Computed values

Ni4AgS8 [F-43m] was studied in PBEsol+DMFT, where its maximum dynamically screened moment of a d shell in the paramagnetic state equals 0.109 Bohr magnetons, its largest instantaneous d-shell magnetic moment equals 1.123 Bohr magnetons and its effective mass enhancement equals 1.151. K3HSe2O8 [C2/m, #12] was studied in MACE-MPA-0 (machine-learned potential), where its heat of formation equals -1.42 eV/atom. A (11-20)-oriented surface of Ru6Pt [R-3m, #166] (d_slab = 6.7 Å) was studied in HSE06 hybrid DFT (remark: doubtful: it includes the strain energy of another functional's geometry), where its surface energy σ equals 2.86 J/m². N substituting for O (N_O) (site 1 of 3) in Ruddlesden-Popper Sr3Fe2O7 (1 out of 28) was studied in DFT (PBEsol), where its substitution energy E_sub equals 4.02 eV. Within HSE06 hybrid DFT, a (10-10)-oriented surface of SrMgAu2Ga2 [P-3m1, #164] (d_slab = 15.4 Å) (remark: doubtful: it includes the strain energy of another functional's geometry) is found to have a surface energy σ of 1.12 J/m². Within HSE06 hybrid DFT, Ga2AlAs3 [F222, #22] (remark: doubtful: it includes the strain energy of another functional's geometry) is found to have a heat of formation of -0.04 eV/atom. Within r2SCAN meta-GGA, a (10-10)-oriented surface of La6RuSn2 [P-62m, #189] (d_slab = 7.3 Å) is found to have an average nearest-neighbor distance ⟨dNN⟩ of 3.069 Å, a film thickness measured between the outermost atomic centers of 5.861 Å and a shortest interatomic distance of 2.973 Å. Within HSE06 hybrid DFT, Sb substituting for Ga in Ti2GaC MAX phase [P63/mmc] (1 in 8) is found to have a substitution energy E_sub of -0.35 eV. Ag substituting for Zn in CaZnO2 [P3121] (1 in 9) was studied in SOGGA11, where its computed width of the largest electronic gap close to EF equals 2.245 eV and its computed occupied-unoccupied gap equals 0.275 eV. Within r2SCAN meta-GGA, a (100)-oriented surface of NiSn2 [Pnma, #62] (d_slab = 10.1 Å) is found to have a WF of 4.36 eV. Within N12, the (010) surface of Cu2CdIn2Se5 [Cm] (8.3 Å film) is found to have an EA of 4.10 eV. Within r2SCAN meta-GGA, Sb substituting for Ge (Sb_Ge) in Cu2GeS2Se [Imm2, #44] (1 out of 5) is found to have a lattice parameter along the a axis of 3.923 Å, a b-axis lattice constant of 11.29 Å, a lattice parameter c of 5.362 Å, an average bond length at the dopant site (4 nearest neighbors) of 2.614 Å and a volume change per atom of 2.367 %. VPt7 [I4/mmm, #139] was studied in DFT (PBEsol), where its density of states within about 0.2 eV of the Fermi energy equals 1.245 states/eV per atom, its spin polarization near EF equals 17.61 %, its G_Hill equals 96.82 GPa, its Young's modulus (Voigt–Reuss–Hill average) equals 260.7 GPa, its second-order elastic constant C11 equals 374.2 GPa and its second-order elastic constant C12 equals 246.0 GPa. Within r2SCAN meta-GGA, a neutral Al vacancy (V_Al) (next to 8 Al, 1 Nb and 3 Ti) in TiNbWAl9 [Cm, #8] (36-atom supercell) is found to have a density of states within about 0.4 eV of the Fermi energy of 0.309 states/eV per atom. Sr3Mg3Sn2O [P1, #1] was studied in r2SCAN meta-GGA, where its mean atomic volume equals 26.7 Å³ per atom. Within DD-RSH-CAM, Gd2CuS2Te2O14 [P-1, #2] (remark: doubtful) is found to have a computed width of the largest electronic gap close to EF of 6.931 eV.